First-principles data

## MoPt (space group P4/nmm), ISPIN = 1
r²SCAN results
formation energy per atom: -0.23 eV per atom

## K2NiF4-type Ba2RuO4
r²SCAN results
formation energy per atom: -2.30 eV per atom